Simulation summary

compound & symmetry & method & result \\
\hline
HgCd₃S₃Se & P3m1 & SevenNet-0 (machine-learned potential) & Hill shear modulus 13.65 GPa; aggregate Young's modulus Y (VRH) 37.44 GPa; C11 67.24 GPa; C12 41.54 GPa; C13 34.98 GPa; C33 77.86 GPa \\
Ga3AlAs2Sb2 & Pmm2 & SevenNet-0 (machine-learned potential) & Hill shear modulus 19.07 GPa; aggregate Young's modulus Y (VRH) 50.54 GPa \\